DFT results

Sc2V3O8(31-1) surface (C2/m) by r2SCAN => surface energy per unit area 1.2 J/m^2
Zn2Sn2SbAs3(100) surface (C2) by r2SCAN+rVV10 => surface energy per unit area 0.8 J/m^2
Cu2BeSiTe4(110) surface (I-42m) by r2SCAN+rVV10 (remark: may be polar) => surface energy per unit area 0.6 J/m^2
NaCrP2S6 (P21/c), (10-2) surface by r2SCAN => surface energy per unit area 0.1 J/m^2
Mg2HgZnSe4 (I-42m), (001) surface by r2SCAN => surface energy per unit area 0.6 J/m^2
Li2BeSiS4(010) surface (Pc) by r2SCAN => surface energy per unit area 0.3 J/m^2
BaGeTeO6(0001) surface (P-6c2) by r2SCAN+rVV10 => surface energy per unit area 1.1 J/m^2
CuBe2GaSe4 (I-42m), (111) surface by r2SCAN (remark: may be polar) => surface energy per unit area 0.7 J/m^2